crystal, space group, functional, excess enthalpy over a mechanical mixture of I-4 Hg2SnGeP4 and I-4 Hg2SnGeAs4 [meV/atom]
monoclinic Hg2SnGeAs2P2, "C2, monoclinic", MS-B86bl, 6.477